Computed values

Task: estimate the r2SCAN result for monoclinic Rh2AuAl8 in C2/m.
Answer: states at Fermi level with spin-orbit coupling 0.18 per eV per atom

Q: What does r2SCAN+rVV10 give for tetragonal Tl10Hg3Cl16 in I4/m?
A: The mean Bader charge (Tl) is 0.75 e, the mean Bader charge (Hg) is 0.86 e and the mean Bader charge (Cl) is -0.63 e.

Q: What does r2SCAN give for Au-197 Moessbauer spectrometry of cubic PdAuZnGa in F-43m?
A: The quadrupole splitting (Au) is 0.00 mm/s.

Task: estimate the r2SCAN result for BaB2O3(OH)2 in P2/c.
Answer: bulk over shear modulus 2.12, longitudinal sound speed 6.10 km/s, transverse sound speed 3.28 km/s, mean sound speed 3.66 km/s, Debye temperature 508 K and minimum lattice thermal conductivity 1.5 W/(m K)

When Mn2(AsO4)(OH) (Pnnm) is measured, the refractive index is 1.715 (eveite, at 589 nm, orthorhombic crystal).
Task: estimate the r2SCAN+U shifted to the HSE06 gap result for Mn2(AsO4)(OH) in Pnnm.
Answer: refractive index at 589 nm (along a) 1.74, refractive index at 589 nm (along b) 1.76 and refractive index at 589 nm (along c) 1.75

Q: What does r2SCAN give for Ba6ZnIn5 in Cmmm?
A: The nearest neighbours (Ba–Zn) is 3.62 Å and the nearest neighbours (Ba–In) is 3.63 Å.

Task: estimate the HSE06 result for double perovskite La2MgIrO6.
Answer: theoretical least direct gap 1.43 eV

Q: What does r2SCAN give for rhombohedral ScPd6In8 in R-3?
A: The resistivity times mean free path along worst axis is 22.2 ×10⁻¹⁶ Ω m².

Q: What does r2SCAN give for Ti3Nb3Si2 in R32?
A: The absorption of a small sphere in water (400 to 700 nm) is 13 μm²/μm³ and the absorption of a small sphere in water (700 to 1350 nm) is 4.6 μm²/μm³.

Q: What does r2SCAN+rVV10 give for triclinic C14H10N2O2 in P-1?
A: The electrons per atom (filled shells, C 2p) is 2.6, the band centre from the valence band top (filled shells, C 2p) is -5.73 eV, the electrons per atom (filled shells, H 1s) is 0.7, the band centre from the valence band top (filled shells, H 1s) is -6.17 eV, the electrons per atom (filled shells, O 2p) is 4.2 and the band centre from the valence band top (filled shells, O 2p) is -4.84 eV.

Task: estimate the r2SCAN result for Y3InN2 in P63/mmc (remark: metallic, and in good metals electrons carry most of the heat).
Answer: electronic thermal conductivity by Wiedemann Franz at 300 K (PBEsol) 27 W/(m K), bulk over shear modulus 1.53, longitudinal sound speed 5.79 km/s, transverse sound speed 3.42 km/s, mean sound speed 3.79 km/s, Debye temperature 424 K and minimum lattice thermal conductivity 0.99 W/(m K)

Q: What does r2SCAN give for tetragonal MgNiP in P4/nmm?
A: The volume is 14 Å³/atom.